LDA + Kubo-Greenwood on PBEsol geometries predicts that randomly placed interstitial C atoms in Co (P63/mmc) (6.2 per 100 lattice sites, begun with parallel moments, atoms at rest, averaged over directions) (remark: not checked against measurements; functionals differ widely on it) has a ρ_0↑ (↑ = spin parallel to the starting moments) of 42 μΩ·cm and a spin-down residual resistivity (spin antiparallel to the initial moments) of 74 μΩ·cm.